Computed values

When the reaction O-[C3H9Si]* + Ru(dmpd)2 → O-Ru(dmpd)* + [C3H9Si]dmpd (Ru(dmpd)2 = bis(2,4-dimethylpentadienyl)ruthenium) at a full inhibitor layer of (dimethylamino)trimethylsilane (bound by SiMe3(NMe2) + H* → SiC3H9* + C2H7N; 2.8 per nm²) on amorphous SiO2 surface with an OH density of 4.1 nm⁻² (cell footprint 1.45 nm²) is calculated with r²SCAN+rVV10 (remark: not checked against measurements; from a constrained structure, not a true saddle; one patch of a glass that a learned potential made; the slab has a lower form), the TS energy relative to separated reactants is 4.08 eV and the activation barrier relative to the adsorbed state is 4.68 eV. We ran PBEsol on HSE06 geometries on the point defect Al_i in corundum (Al2O3) (charge -2, spin 1/2, about C3 symmetry, nucleus: Al with 6 O at 2.00 to 2.14 Å, 2.41 Å from the atom with the most spin) (remark: the state is in doubt) and found that its ²⁷Al nuclear quadrupole coupling constant (NQCC) is -11.1 MHz and its net spin within the atom's Voronoi cell is 0.022 electrons.